DFT results

In8As7P (110) (F-43m) | DFT-r2SCAN (remark: on the In4As3P side of (110), C next to In, H to As) | DFT-r2SCAN reaction barrier for CH4 dissociation from the adsorbed molecular precursor: 1.98 eV | kinetic barrier to dissociative adsorption of CH4 gas with the r2SCAN meta-GGA: 1.874 eV | final-state energy for CH4 dissociation onto adjacent sites (r2SCAN): 0.97 eV | r²SCAN transition state energy for dissociative chemisorption of CH4: 1.87 eV
Li4Mn3Fe3Nb2O16 (120) (P1) | DFT-r2SCAN (remark: on the MnFeO3 side of (120), C next to Fe, H to Fe and O) | DFT-r2SCAN reaction barrier for CH4 dissociation from the adsorbed molecular precursor: 0.91 eV | kinetic barrier to dissociative adsorption of CH4 gas with the r2SCAN meta-GGA: 0.761 eV | r²SCAN transition state energy for dissociative chemisorption of CH4: 0.76 eV
Ba4RuO6 (11-20) (R-3c) | DFT-r2SCAN (remark: on (11−20), C next to Ba, H to Ba and O) | DFT-r2SCAN reaction barrier for CH4 dissociation from the adsorbed molecular precursor: 0.83 eV | kinetic barrier to dissociative adsorption of CH4 gas with the r2SCAN meta-GGA: 0.667 eV | r²SCAN transition state energy for dissociative chemisorption of CH4: 0.67 eV
ZnAlAsSe (R3m), (11-20) surface | DFT-r2SCAN (remark: on (11−20), C next to Al, H to As) | DFT-r2SCAN reaction barrier for CH4 dissociation from the adsorbed molecular precursor: 1.46 eV | kinetic barrier to dissociative adsorption of CH4 gas with the r2SCAN meta-GGA: 1.365 eV | final-state energy for CH4 dissociation onto adjacent sites (r2SCAN): -0.09 eV | r²SCAN transition state energy for dissociative chemisorption of CH4: 1.37 eV